Calculated properties

surface reaction RuCl2(CO)3(a) → RuCl2(CO)2(a) + CO(a) on Al-terminated RuAl(100) with H preadsorbed at 13.0 atoms nm⁻², surface cell area 1.07 nm² / RPBE//rev-vdW-DF2 (remark: the barrier may be too high, as the path starts above the reactants' lowest state; the layer rearranges into a higher form than its reference, and a lower one may exist; any barrier to entering the layer is left out) / apparent activation barrier, referenced to the gas-phase reactant -2.27 eV
gaseous Ir(CO)(NH3), name: ammine(carbonyl)iridium / G0W0@ωB97X-D3(BJ)//ωB97X-D3(BJ) (remark: not checked against measurements) / electron binding energy of occupied level 13, numbered downward from the highest with degenerate levels taken together 33.2 eV
TaC (No. 225), under uniaxial tension along [110], all other stress components relaxed / PBEsol (remark: not checked against measurements; in r2SCAN an instability sets in before the peak) / ε_eng at peak tensile stress 37.5 %
sublimation of 2 mol of solid Dy(C5H5)2Cl to 1 mol of gaseous Dy2C20Cl2H20, chain structure, space group P212121, 4 formula units per primitive cell / r2SCAN+rVV10//rev-vdW-DF2 (remark: the same calculation in rev-vdW-DF2 missed its lab check on differences between like compounds) / sublimation energy at 0 K without ZPE 156.6 kJ/mol / enthalpy change on sublimation at 298 K 150.4 kJ/mol
O out-diffusion at the Si-terminated C49-TiSi2(021) surface, axes a < c < b, 1.2 O atoms/nm², from its most stable site 2.37 to 4.73 Å deep to that up to 2.37 Å deep / r2SCAN+rVV10 on rescaled rev-vdW-DF2 geometries (remark: not checked against measurements; the real surface would probably be partly covered by its own adatoms) / overall energy barrier without zero-point correction 0.46 eV
rutile TiO2 (No. 136), Os at the Ti position, charge +3, spin 1/2, about D2h symmetry, nucleus: O with 1 Os at 1.84 Å and 2 Ti at 2.14 to 2.15 Å, 1.84 Å from the atom with the most spin, mean of 2 alike / HSE06 / ¹⁷O isotropic hyperfine coupling constant 1.81 MHz / anisotropic ¹⁷O hyperfine coupling constant b (A∥ = a + 2b) 2.26 MHz / ¹⁷O quadrupole coupling constant -1.97 MHz / η 0.03 / local spin population from Voronoi analysis -0.019 electrons / p contribution to the site's PAW-sphere spin magnetisation -0.021 electrons
bixbyite In2O3 (No. 206), Cr at the In position, 1×10²⁰ cm⁻³ of neutral defects at In(C2) sites, each with 3 unpaired electrons / PBEsol (partly with r2SCAN force constants) + T-matrix and Boltzmann transport (remark: the same calculation in r2SCAN missed its lab check; leaves out scattering by the defect's spin or reorientation; sensitive to a small gap between the defect's levels) / avg. phonon-defect scattering rate (ΔIFC only, f = 0.5 THz) 0.0037 ns⁻¹ / avg. phonon-defect scattering rate (ΔIFC only, f = 1 THz) 0.068 ns⁻¹ / avg. phonon-defect scattering rate (ΔIFC only, f = 1.5 THz) 0.40 ns⁻¹ / avg. phonon-defect scattering rate (ΔIFC only, f = 2 THz) 1.7 ns⁻¹ / avg. phonon-defect scattering rate (ΔIFC only, f = 3 THz) 12 ns⁻¹ / avg. phonon-defect scattering rate (ΔIFC only, f = 4 THz) 17 ns⁻¹
missing Si atom near the interface of SiO2 with Si(001) (model 2), Si side of interface 1, d = 2.7 Å / r²SCAN (remark: one site in one model; includes a wider rearrangement of the stack; the same calculation in HSE06 missed its lab check) / ε(0/-1) − E_VBM, Si 0.36 eV